{"formula": "hexagonal RbLiRuO4", "sg": "P63, No. 173", "xc": "DFT-r2SCAN", "formation energy [eV per atom]": -1.49}